Computed values

aqueous cleavage of the Si-O bond of Si(CH3)(OH)2-OSiH3 (a cluster model of a low-k organosilicate) by HO2⁻ (keeping its O-O bond), 3 additional explicit water molecules, 1 M etchant, associative mechanism by ωB97M-V/C-PCM//B3LYP-D4 (remark: this method missed its lab check; the change with temperature is unreliable) → log10 of the pseudo-first-order Eyring rate constant per bond in s⁻¹ at 80 °C and 1 mol/L etchant 3.7